Calculated properties

low-density amorphous InGaZnO4 (4.75 g/cm³), H atom (neighbours Zn at 1.74 Å (which has 3 O), In at 1.77 Å (3 O); nearest O at 2.77 and 3.02 Å) at an O vacancy holding one H (charge +1; as H on metal; the missing O was bonded to 1 In, 1 Ga and 1 Zn; nearest metals In at 2.0 Å, Zn at 2.0 Å, Ga at 3.4 Å, In at 3.6 Å and Zn at 4.1 Å) by LAK on r2SCAN geometries (remark: such values missed their lab check, which had only other elements; a learned potential made the glass) -> ²H quadrupole coupling constant C_Q 0.076 MHz, asymmetry parameter η of the electric field gradient tensor 0.20